We ran PBEsol ΔSCF on r2SCAN+rVV10 geometries on a surface Rh atom (bonded to 9 Rh, and to O of the adsorbate; 0.1 Å above the adsorbate-free surface's top heavy atom) beside intact adsorbed tBuOH on pristine Rh(111) (at a coverage of 1.01/nm²) (remark: its lab check passed, but had no case like this) and found that its core-level Rh 3d5/2 binding energy (from the Fermi level, calibrated to one measured line) is 306.99 eV and its core-level Rh 3d5/2 binding-energy shift (relative to the substrate's own line) is -0.23 eV.